Simulation summary

[DFT-HSE06] β-Ga2O3 (C2/m), (Li_i + C_O) complex, charge 0, spin 1/2, on the O site with 4 Ga at a mean 2.01 Å, about C1 symmetry, nucleus: O with 4 Ga at 1.87 to 2.12 Å, 3.09 Å from the atom with the most spin (remark: this charge is never the stable one): N_p↑ − N_p↓ in the atom's PAW sphere = 0.031 electrons
[DFT-HSE06] monoclinic HfO2 (P21/c), (Ti_Hf + N_O) complex, charge 0, spin 1/2, on the O site with 3 Hf at a mean 2.08 Å, about C1 symmetry, nucleus: N with 1 Ti at 1.95 Å and 2 Hf at 2.16 to 2.22 Å, part of the defect and with the most spin (remark: this charge is never the stable one): N_p↑ − N_p↓ in the atom's PAW sphere = 0.524 electrons
[DFT-HSE06] α-Al2O3 (R-3c), (Ga_Al + Ca_Al) complex, charge 0, spin 1/2, about C1 symmetry, nucleus: O with 3 Al at 1.87 to 2.00 Å, with the most spin: N_p↑ − N_p↓ in the atom's PAW sphere = 0.473 electrons
[DFT-HSE06] baddeleyite (ZrO2), (N_O + Cl_O) complex, charge +1, spin 1/2, on the O site with 3 Zr at a mean 2.09 Å and the O site with 3 Zr at a mean 2.09 Å, about C1 symmetry, nucleus: O with 4 Zr at 2.19 to 2.31 Å, 2.89 Å from the atom with the most spin (remark: this charge is never the stable one): N_p↑ − N_p↓ in the atom's PAW sphere = 0.013 electrons